Simulation summary

B2 MnPd, under biaxial strain of -2.4% in the (001) plane / WC (remark: not the ground state) / orbital magnetic moment of the most magnetic element: 0.017 μ_B / average in-plane stress (tensile positive): 0.760 GPa
MnRhCoGe (F-43m), +1% [111] uniaxial strain / LDA / orbital magnetic moment of the most magnetic element: 0.019 μ_B / strain energy: 1.035 meV per atom / uniaxial stress (tension positive): 2.719 GPa
MnPt5Sb (P4/mmm) / LDA / orbital magnetic moment of the most magnetic element: 0.057 μ_B / Poisson's ratio (Voigt–Reuss–Hill average): 0.337 / longitudinal wave velocity of the polycrystalline aggregate: 4.412 km s⁻¹ / polycrystalline transverse sound velocity: 2.188 km s⁻¹ / Θ_D (elastic): 289.4 K
CrCo2Ge Heusler alloy, under biaxial strain of -1.5% in the (110) plane / PBEsol / orbital magnetic moment of the most magnetic element: -0.009 μ_B / average in-plane stress (tensile positive): -6.993 GPa
PtNi (Pmmn), +2% uniaxial strain along [001] / optPBE-vdW / orbital magnetic moment of the most magnetic element: 0.029 μ_B / strain energy: 2.667 meV per atom / uniaxial stress (tension positive): 2.634 GPa
VFeCoNi (Pmmm), lattice fixed to that of VRuCoNi / LDA (remark: doubtful) / orbital magnetic moment of the most magnetic element: 0.052 μ_B
MnNiSi (P63/mmc) / r²SCAN (remark: doubtful) / orbital magnetic moment of the most magnetic element: 0.005 μ_B
AlB2-type CrB2 (P6/mmm) / PBEsol / orbital magnetic moment of the most magnetic element: -0.015 μ_B
InMnRh2 (P4/mmm) / PBEsol / orbital magnetic moment of the most magnetic element: 0.026 μ_B
FeCo2Ge (P4/mmm), under biaxial strain of -0.8% in the (001) plane / PBEsol / orbital magnetic moment of the most magnetic element: 0.067 μ_B / strain energy: 0.673 meV per atom / average in-plane stress (tensile positive): -0.761 GPa
Fe3Ni (Cmmm) / PBEsol / orbital magnetic moment of the most magnetic element: 0.046 μ_B
murdochite-type Mg6MnO8, uniaxial [001] strain of +1%, laterally clamped / PBEsol (remark: doubtful: the differences between the cells may be largely numerical noise or rounding) / orbital magnetic moment of the most magnetic element: -0.016 μ_B